First-principles data

* bare β-Si3N4(10-10), Hf atom (bonded to 4 Cl, and to 2 N of the surface) of intact adsorbed HfCl4, coverage 0.76 per nm²: r²SCAN ΔSCF on r²SCAN+rVV10 geometries (remark: not checked against measurements; partly dissociated, with a bond stretched by over 18%; at best metastable, as a reacted form is lower; less sure for a transition metal in a compound) initial-state part of BE(Hf 4f7/2) − BE(4f7/2 of Hf bonded to 4 Cl in HfCl4 gas) 1.31 eV